Simulation summary

Al3P2As [Pmm2] | GFN1-xTB (tight binding) | Voigt–Reuss–Hill shear modulus: 35.10 GPa | polycrystalline Young's modulus (Hill): 90.15 GPa | maximum zone-centre phonon frequency ω_max of the modelled cell: 416.5 1/cm | ΔE vs. Pmn21 order: -5.316 meV/atom
LaYAl2O6 [Imm2] | GGA-PBE | Voigt–Reuss–Hill shear modulus: 103.2 GPa | polycrystalline Young's modulus (Hill): 260.6 GPa
BiSbTe3 [P21/m] | PBE+D3(BJ) | Voigt–Reuss–Hill shear modulus: 23.71 GPa | polycrystalline Young's modulus (Hill): 58.56 GPa | Poisson's ratio (Voigt–Reuss–Hill average): 0.235
ordered Si0.5Sn0.5 [P-3m1] | PET-MAD-S 1.6 (machine-learned potential) | Voigt–Reuss–Hill shear modulus: 25.78 GPa | polycrystalline Young's modulus (Hill): 66.82 GPa | elastic constant C11: 81.85 GPa | elastic constant C12: 35.30 GPa | elastic constant C13: 35.67 GPa | elastic constant C33: 122.5 GPa
HgZnSn2O6 [R3] | SevenNet-0 (machine-learned potential) | Voigt–Reuss–Hill shear modulus: 17.55 GPa | polycrystalline Young's modulus (Hill): 50.21 GPa | elastic constant C11: 229.6 GPa | elastic constant C12: 128.4 GPa | elastic constant C13: 74.92 GPa | elastic constant C33: 134.0 GPa
TiTeO4 [Cmmm] | MACE-MPA-0 (machine-learned potential) | Voigt–Reuss–Hill shear modulus: 60.48 GPa | polycrystalline Young's modulus (Hill): 161.8 GPa | Poisson's ratio (Voigt–Reuss–Hill average): 0.338 | isotropic aggregate V_P: 6.844 km s⁻¹ | speed of sound (shear waves, polycrystal): 3.386 km s⁻¹ | θ_D from the mean sound velocity: 486.8 K
zinc-blende Si0.5Ge0.5 | MACE-MPA-0 (machine-learned potential) | Voigt–Reuss–Hill shear modulus: 42.90 GPa | polycrystalline Young's modulus (Hill): 108.1 GPa | total-energy difference E − E_Imm2: 11.09 meV/atom
Ba2ScBiO6 [P4/mmm] | MACE-MPA-0 (machine-learned potential) | Voigt–Reuss–Hill shear modulus: 66.68 GPa | polycrystalline Young's modulus (Hill): 165.5 GPa
Fe3AuNi8 [Pmmm] | SevenNet-l3i5 (machine-learned potential) | Voigt–Reuss–Hill shear modulus: 66.70 GPa | polycrystalline Young's modulus (Hill): 179.2 GPa | Poisson's ratio (Voigt–Reuss–Hill average): 0.344 | isotropic aggregate V_P: 5.328 km s⁻¹ | speed of sound (shear waves, polycrystal): 2.601 km s⁻¹ | θ_D from the mean sound velocity: 383.1 K
cubic SrZrO3 [Pm-3m] | r²SCAN | Voigt–Reuss–Hill shear modulus: 97.96 GPa | polycrystalline Young's modulus (Hill): 245.8 GPa | elastic constant C11: 344.2 GPa | elastic constant C12: 78.03 GPa | elastic constant C44: 79.67 GPa [observed: SrZrO3 (perovskite, Pnma): Young's modulus 170 GPa]
YLaSi2O7 [C2] | SevenNet-0 (machine-learned potential) | Voigt–Reuss–Hill shear modulus: 45.81 GPa | polycrystalline Young's modulus (Hill): 122.2 GPa | Poisson's ratio (Voigt–Reuss–Hill average): 0.334 | isotropic aggregate V_P: 6.583 km s⁻¹ | speed of sound (shear waves, polycrystal): 3.289 km s⁻¹ | θ_D from the mean sound velocity: 454.6 K
InN [F-43m] | r²SCAN | Voigt–Reuss–Hill shear modulus: 54.70 GPa | polycrystalline Young's modulus (Hill): 145.1 GPa | elastic constant C11: 177.2 GPa | elastic constant C12: 120.2 GPa | elastic constant C44: 84.41 GPa